formula	case	theory	remark	result
H-covered Si(001)-2×1	reaction BCl3(g) + H* → BCl2* + HCl(g) (exchange with a surface group; the two bonds swap partners) at a surface Ge atom next to Si, 2.36 nm² cell	transition-state theory on ωB97M-V//r²SCAN+rVV10	not checked against measurements	log10 k (s⁻¹) for barrier crossing from the adsorbed state, 800 °C 4.9
Ge(100)-(2×1) with each dimer carrying OH on one atom and H on the other, OH always on the same side of the row	reaction O-H* + HfCl4 → O-HfCl3* + HCl (first ligand exchange), in-plane supercell area 1.28 nm²	transition-state theory on HSE06-D3(BJ)//r²SCAN+rVV10	r2SCAN+rVV10 missed its lab check on barriers	log10 k (s⁻¹) for barrier crossing from the adsorbed state, 100 °C 2.0; log10 k (s⁻¹) for barrier crossing from the adsorbed state, 200 °C 4.4; log10 k (s⁻¹) for barrier crossing from the adsorbed state, 300 °C 5.9; log10 k (s⁻¹) for barrier crossing from the adsorbed state, 400 °C 6.9
α-cristobalite SiO2(101) with 4.9 single silanols per nm²	reaction O-MoCl4* + BEt3 → O-MoEtCl3* + BEt2Cl (ligand swap with a co-reactant; following O-H* + MoCl5 → O-MoCl4* + HCl; the grafted Mo is bonded to one O of the surface), 1.63 nm² cell	transition-state theory on HSE06-D3(BJ)//r²SCAN+rVV10	not checked against measurements	log10 k (s⁻¹) for barrier crossing from the adsorbed state, 100 °C -0.2; log10 k (s⁻¹) for barrier crossing from the adsorbed state, 200 °C 2.1; log10 k (s⁻¹) for barrier crossing from the adsorbed state, 300 °C 3.5; log10 k (s⁻¹) for barrier crossing from the adsorbed state, 400 °C 4.6
beta-Si₃N₄ (0001) surface, 6.0 NH₂/nm² + 6.0 NH/nm²	reaction N-SiH2Cl* + N2H4 → N-SiH2(NHNH2)* + HCl (co-reactant's ligand exchange; following N-H* + SiH2Cl2 → N-SiH2Cl* + HCl; the grafted Si is bonded to one NH of the surface), in-plane supercell area 1.50 nm²	transition-state theory on ωB97M-V//r²SCAN+rVV10 with a CCSD(T) cluster correction	r2SCAN+rVV10 missed its lab check on barriers; the products lie above the transition state	log10 k (s⁻¹) for barrier crossing from the adsorbed state, 300 °C 5.7; log10 k (s⁻¹) for barrier crossing from the adsorbed state, 400 °C 6.5
otherwise H-passivated Si(110) surface	reaction SbH3(g) → SbH2* + H* (dissociative adsorption) at two bonded surface atoms (bare Si and bare Si), in-plane supercell area 1.25 nm²	transition-state theory on HSE06-D3(BJ)//r²SCAN+rVV10 with a ωB97M-V cluster correction	r2SCAN+rVV10 missed its lab check on barriers	log10 k (s⁻¹) for barrier crossing from the adsorbed state, 800 °C 11.0; log10 k (s⁻¹) for barrier crossing from the adsorbed state, 1000 °C 11.2
Si(001)-(2×1) with all other surface sites capped by H	reaction Cl* + H* → HCl(g) (recombinative desorption) at neighbouring atoms of two dimers in one row (Si-Cl and C-H), in-plane supercell area 2.36 nm²	transition-state theory on rev-vdW-DF2//r²SCAN+rVV10	r2SCAN+rVV10 missed its lab check on barriers; a higher saddle may lie on the way; a lower path may exist; other bonds change too; the products lie above the transition state; the saddle may be that of another motion; the surface rearranged as it relaxed	decadic logarithm of the kinetic constant for passing over the barrier, k in s⁻¹, at 400 °C -8.7; decadic logarithm of the kinetic constant for passing over the barrier, k in s⁻¹, at 600 °C -3.1; decadic logarithm of the kinetic constant for passing over the barrier, k in s⁻¹, at 800 °C 0.3; decadic logarithm of the kinetic constant for passing over the barrier, k in s⁻¹, at 1000 °C 2.7
otherwise clean (2×1)-Si(001) with a lone Ga atom right below the active site	reaction H* + H* → H2(g) (recombinative desorption) at the two atoms of one dimer (Si-H and Si-H), in-plane supercell area 2.36 nm²	transition-state theory on rev-vdW-DF2//r²SCAN+rVV10	r2SCAN+rVV10 missed its lab check on barriers	decadic logarithm of the kinetic constant for passing over the barrier, k in s⁻¹, at 400 °C -3.7; decadic logarithm of the kinetic constant for passing over the barrier, k in s⁻¹, at 600 °C 0.3; decadic logarithm of the kinetic constant for passing over the barrier, k in s⁻¹, at 800 °C 2.7; decadic logarithm of the kinetic constant for passing over the barrier, k in s⁻¹, at 1000 °C 4.4
Nb(110) whose terrace holds 3.3 F atoms per nm²	etch step *NbF3 + *F → NbF4(g) (the Nb is an adatom, and takes F from the terrace), 1.23 nm² slab cell	transition-state theory on rev-vdW-DF2//r²SCAN+rVV10	not checked against measurements; a higher saddle may lie on the way; the initial surface has a lower form; the products lie above the transition state	decimal logarithm of the rate constant for surmounting the barrier (s⁻¹) at T = 25 °C 6.5; decimal logarithm of the rate constant for surmounting the barrier (s⁻¹) at T = 250 °C 9.6; decimal logarithm of the rate constant for surmounting the barrier (s⁻¹) at T = 600 °C 11.2
bare monoclinic HfO2(-111)	ligand transfer O* + SOCl2 → O-SOCl* + Cl*, which hands Cl to a top Hf atom (originally bonded to 6 O), 1.31 nm² cell	transition-state theory on HSE06-D3(BJ)//r²SCAN+rVV10	not checked against measurements; a higher saddle may lie on the way; the ligand ends on another atom; the saddle covers only a later part of the step	log10 k (k in s⁻¹) at 150 °C, starting from the adsorbed state 11.3; log10 k (k in s⁻¹) at 250 °C, starting from the adsorbed state 11.5; log10 k (k in s⁻¹) at 350 °C, starting from the adsorbed state 11.7